{"compound": "GaAl2B6", "space_group": "R-3m", "method": "PET-MAD-S 1.6 (machine-learned potential)", "compression modulus [GPa]": 183}
{"compound": "GaNiSc2", "space_group": "P4/mmm", "method": "DFT-PBEsol", "compression modulus [GPa]": 101}
{"compound": "PdPtFeTa", "space_group": "I-4m2", "method": "DFT-PBEsol", "compression modulus [GPa]": 243}
{"compound": "Na2CsSb", "space_group": "Fm-3m", "method": "SOGGA", "compression modulus [GPa]": 20}
{"compound": "CuTiZr2", "space_group": "P4/mmm", "method": "SevenNet-0 (machine-learned potential)", "remark": "doubtful: it relaxed to a cell whose proportions differ from the given one's by over 8%", "compression modulus [GPa]": 114}
{"compound": "PdTaGe", "space_group": "P63mc", "method": "DFT-PBEsol", "compression modulus [GPa]": 185}
{"compound": "CdLiKSe2", "space_group": "P3m1", "method": "DFT-PBEsol", "compression modulus [GPa]": 31}
{"compound": "SrMgNI", "space_group": "P-6m2", "method": "PET-OMat-S (machine-learned potential)", "compression modulus [GPa]": 49}
{"compound": "Ag2Ti", "space_group": "P4/nmm", "method": "EAM (force field)", "compression modulus [GPa]": 98}
{"compound": "Ir6Hf3MnMg2", "space_group": "Immm", "method": "PET-OMat-S (machine-learned potential)", "compression modulus [GPa]": 186}
{"compound": "V3Ta2HfN6", "space_group": "P-6m2", "method": "DFT-PBEsol", "compression modulus [GPa]": 330}
{"compound": "RbCsH2I4", "space_group": "I422", "method": "WC", "compression modulus [GPa]": 9}